Calculated properties

When MoSe2 (P-6m2) is calculated with r2SCAN+rVV10, the net spin moment is 0.00 μB per atom.